the aqueous cleavage of the Ga-O bond of Ga(OH)2(H2O)-OSi(OH)3 (a cluster model of a silicate of Ga) by OH⁻, 3 further explicit waters, etchant at 1 mol/L, hydrolysis / ωB97M-V/SMD//B3LYP-D4 (remark: this method missed its lab check; the metal has fewer neighbors than in many solids, so may react far more easily than its film; the metal may hold too few waters; ωB97M-V's barriers on metals are below measured ones; forms with a further bridge, which can be much lower, were left out) / Gibbs free energy barrier at 25 °C (largest rise from the reactants or any preceding minimum) 67.1 kJ mol⁻¹ / log10 of the pseudo-first-order Eyring rate constant per bond in s⁻¹ at 25 °C and 1 mol/L etchant 1.0
Hf–O scission reaction between HF and a water-solvated hafnium silicate cluster (HfF3-OSi(OH)3), 3 further explicit waters, etchant at 1 mol/L, an alternative to the lowest path found, a path on which the metal first binds the new group / PBE0-D3(BJ)/SMD//B3LYP-D4 (remark: this method missed its lab check; the metal has fewer neighbors than in many solids, so may react far more easily than its film; the metal may hold too few waters; ωB97M-V's barriers on metals are below measured ones; forms with a further bridge, which can be much lower, were left out) / Gibbs free energy barrier at 25 °C (largest rise from the reactants or any preceding minimum) 41.0 kJ mol⁻¹